Calculated properties

TaTc3O12 (space group Im-3m) was studied in PBEsol+DMFT at 600 K, paramagnetic, where its DFT+DMFT mass enhancement factor equals 1.09, its coefficient of the T-linear electronic heat capacity per formula unit in DMFT equals 10.0 mJ/(mol K²), its largest equal-time local moment along one axis in DMFT equals 1.68 Bohr magnetons, its largest persistent on-site moment along one axis in the paramagnetic DMFT solution equals 0.06 Bohr magnetons and its DMFT bandgap E_g in the PM phase equals 0.0 eV.

Within PBEsol+DMFT at 600 K, paramagnetic, HfMoN (space group P4/nmm, tetragonal) is found to have a DFT+DMFT mass enhancement factor of 1.06, a coefficient of the T-linear electronic heat capacity per formula unit in DMFT of 2.5 mJ/(mol K²), a largest equal-time local moment along one axis in DMFT of 1.72 Bohr magnetons, a largest persistent on-site moment along one axis in the paramagnetic DMFT solution of 0.08 Bohr magnetons and a DMFT bandgap E_g in the PM phase of 0.0 eV.